Computed values

Formula, Symmetry, System, Theory, Remark, Result
Be4SnS4, Pm, nonmagnetic calculation, r2SCAN+rVV10, -, calculated band gap 0.00 eV
NbVCo, P4122, -, DFT (PBEsol), -, bulk modulus 228 GPa
Mg3Au2Al5, C2/c, -, DFT (r2SCAN), -, density 5.38 g/cm³; energy above competing phases 7 meV/atom; cohesive energy 3.31 eV/atom; states at Fermi level 0.02 per eV per atom
Ti6MnSn2, P-62m, "double counting: fixed, bands: r2scan, kelvin: 600", "r2SCAN+DMFT at 600 K with a fixed double counting, paramagnetic", -, paramagnet's gap by DMFT 0.0 eV; mass enhancement by DMFT 1.22; lasting local moment by DMFT 0.16 μB; instantaneous local moment by DMFT 1.89 μB
AcCoO3, C2/c, -, hybrid DFT (HSE06), -, mean altermagnetic splitting in HSE06 0.095 eV
ScNiAl2, Cmcm, -, DFT (r2SCAN), -, net magnetic moment 0.00 μB per atom
TaCo3, P63/mmc, -, "r2SCAN, quasi-harmonic to first order", -, mean linear thermal expansion at 300 K by r2SCAN 9.8 10⁻⁶/K; mean linear thermal expansion from 300 to 1000 K by r2SCAN 10.5 10⁻⁶/K; mean Grüneisen parameter at 300 K by r2SCAN 1.87; thermal pressure coefficient at 300 K by r2SCAN 6.03 MPa/K
V4CoGa3, P-4m2, -, DFT (r2SCAN), the magnetic order is undecided, largest atomic moment 1.26 μB; magnetisation 0.12 T; size of the spin polarisation at Fermi level 4 %; lead of parallel spins over the best other order -39 meV per magnetic atom
HfMoO4, I41/a, -, r2SCAN+U, -, density 8.96 g/cm³; energy above competing phases 49 meV/atom
ScSnF7, Imma, -, DFT (r2SCAN), -, density 3.30 g/cm³; energy above competing phases 47 meV/atom; cohesive energy 4.83 eV/atom
AgNbO3, C2/c, -, DFT (r2SCAN), -, shear modulus 14 GPa; Young's modulus 37 GPa
FeCoAl3, P3m1, -, DFT (r2SCAN), -, formation energy -0.24 eV per atom
Ni6CuGa, P4/mmm, -, DFT (r2SCAN), -, largest atomic moment 0.64 μB; magnetisation 0.39 T; size of the spin polarisation at Fermi level 52 %; lead of parallel spins over the best other order 42 meV per magnetic atom
BaNi, P63/mmc, -, DFT (r2SCAN), -, volume 32.8 Å³ per atom
Li5MgSbTe2, P-3m1, -, r2SCAN+rVV10, -, density 3.45 g/cm³; energy above competing phases 4 meV/atom; cohesive energy 2.98 eV/atom
(10-10)-oriented Ti3Mn2Si3 surface, P63/mcm, -, DFT (r2SCAN), -, surface energy 2.28 J/m²